Crystal	System	Functional	Remark	log10 of the rate constant in s⁻¹ for reaction from the adsorbed state at 25 °C	log10 of the rate constant in s⁻¹ for reaction from the adsorbed state at 250 °C	log10 of the rate constant in s⁻¹ for reaction from the adsorbed state at 600 °C
α-cristobalite SiO$_{2}$(101) with 4.9 NH$_{2}$ per nm²	etch step (*O)SiF3 + HF(g) + HF(g) → *OH + HF(g) + SiF4(g) (HF breaking the last Si-O back bond, with a second HF as the proton's relay; once the site has reacted with 2 HF), computational cell spanning 1.63 nm² in the surface plane	transition-state theory on HSE06-D3(BJ)//r²SCAN+rVV10 with a ωB97M-V cluster correction	r2SCAN+rVV10 missed its lab check on barriers; a higher saddle may lie on the way; a lower path may exist; a proton is already shared or passed in the adsorbed state; other bonds change too; the surface is metastable, as it has a lower form	-17.1	-4.1	2.8